Calculated properties

Ca2Pd3Si (space group R-3m), -1% biaxial strain in the (11-20) plane
functional: PET-OMat-S (machine-learned potential)
strain energy E_s: 1.998 meV/atom
average in-plane stress (tensile positive): -1.773 GPa

AgCuZr4 (space group P4/mmm), in the Zr4AuAg lattice
functional: HSE06
D(E) averaged from about 0.2 eV below to about 0.2 eV above E_F: 0.500 states/eV per atom